DFT results

When LiI (lithium iodide) (space group Fm-3m) is calculated with revPBE, the NAC-corrected ω_max at Γ is 259 cm^-1 and the LO(Γ) frequency is 259 cm^-1.
We ran r2SCAN+rVV10 on amorphous Sb17Se83 and found that its site-averaged Sb Born charge is 2.54 e and its site-averaged Se Born charge is -0.52 e.
We ran HSE06 on the point defect Pd_Hf in a-Hf33.33O66.67 (mean over sites) (remark: this method missed its lab check; a learned potential made the glass; often inside a band) and found that its vertical trap level above the valence band edge for q = -3 → -4 is 5.63 eV and its vertical charge transition level below the CBM, charge -3 to -4 is -0.01 eV.
When bertrandite Be4Si2O7(OH)2 is calculated with r2SCAN, the upper-bound estimate of the polarization reversal barrier Eb is 251 meV atom⁻¹, the upper bound to the double-well depth of the polar distortion is 251 meV atom⁻¹ and the total-energy difference E(nonpolar reference) − E(polar) is 251 meV atom⁻¹.
We ran r2SCAN + spin-orbit coupling on Ti4CrCo3 intermetallic (space group P4/mmm) and found that its anisotropy constant K is -0.090 MJ/m³ and its MAE is -0.015 meV per magnetic atom.
We ran r2SCAN+rVV10 with HSE06 band edges on Bi2Se3O10(100) [C2/c] with a PbS(111) [Fm-3m] overlayer and found that its electron barrier from the substrate into the film is 0.15 eV.
When InIrSe3 (space group R-3) is calculated with r2SCAN, the Ir-site Vzz is 3.39 ×10²¹ V/m² and the EFG asymmetry parameter η at the Ir site is 0.00.
When the calcium rhodium oxide CaRh2O4 (space group Pnma) is calculated with r2SCAN + spin-orbit coupling (remark: The undoped crystal's own electrons and holes change the coefficient by 10 μV/K or more up to 10¹⁹ per cm³ at 900 K, and the second set's often at heavier doping and lower temperature too. Those values, of which some even have their sign reversed, hang on the gap, and on giving electrons and holes the same relaxation time. r2SCAN usually makes a gap too narrow. HSE06 gives these bands a gap of 2.76 eV; The holes are so heavy that they may hop rather than move in bands, which the calculation assumes), the thermoelectric power of the undoped crystal parallel to the a axis at 600 K is -976 μV/K, the b-axis Seebeck coefficient αb (undoped, T = 600 K) is -740 μV/K and the intrinsic Seebeck coefficient along the c axis at 600 K is -935 μV/K.
When recoil-free γ-ray resonance absorption by gold-197 in C12H22Au2Cl6F4P2 (space group C2/m) is calculated with r2SCAN+rVV10, the quadrupole splitting (QS) at the Au site is -6.15 mm/s, the Au-site Vzz is -57.9 ×10²¹ V/m² and the EFG asymmetry parameter η at the Au site is 0.07.
We ran r2SCAN + spin-orbit coupling on Zr8FeGa2 intermetallic (space group C2/m) and found that its anisotropy constant K is 0.0068 MJ/m³ and its MAE is 0.0097 meV per magnetic atom.
When Fe3Sn2Ge (space group P6/mmm) is calculated with r2SCAN + spin-orbit coupling, the Fe orbital moment for magnetization along the c axis is 0.060 μ_B, the Sn orbital moment for magnetization along the c axis is 0.004 μ_B, the Ge orbital moment for magnetization along the c axis is -0.001 μ_B, the μ_orb of Fe (spins ∥ a) is 0.065 μ_B, the μ_orb of Sn (spins ∥ a) is 0.000 μ_B and the μ_orb of Ge (spins ∥ a) is 0.004 μ_B.
We ran r2SCAN+rVV10 and r2SCAN on wurtz-stannite Ag2CdSnS4 and found that its m* (hole polaron) is 0.78 mₑ.
When vanadium on the Al site in Al4CO4 (aluminum tetraoxycarbide) (space group Cmc21) (site 4a at 0 0.4 0.08) is calculated with r2SCAN with HSE06 band edges, the emission bandwidth at 300 K for hole capture by a center of charge 0 is 0.68 eV.
When recoil-free γ-ray resonance absorption by iridium-193 in Ti2V2Ir intermetallic (space group I4/mmm) is calculated with r2SCAN, the quadrupole splitting (QS) at the Ir site is -2.98 mm/s, the Ir-site Vzz is -19.3 ×10²¹ V/m² and the EFG asymmetry parameter η at the Ir site is 0.08.
When ZrPd4Au3 intermetallic (space group I4/mmm) is calculated with r2SCAN, the Zr-site Vzz is -0.11 ×10²¹ V/m², the magnitude of e²qQ/h at the Zr site is 0.482 MHz and the max. NQR freq. (Zr) is 0.145 MHz.
When the 193Ir Mössbauer spectrum of Ba3Ir2Sn4 (space group C2/m) is calculated with r2SCAN, the quadrupole splitting (QS) at the Ir site is 1.68 mm/s, the Ir-site Vzz is 10.9 ×10²¹ V/m² and the EFG asymmetry parameter η at the Ir site is 0.05.